Computed values

## orthorhombic ScSbO<sub>4</sub> (Cmmm)
first-order quasi-harmonic phonons in HSE06 (with r2SCAN's k-mesh correction) results
HSE06 maximum directional coefficient of thermal expansion at 300 K: 7.1 ppm/°C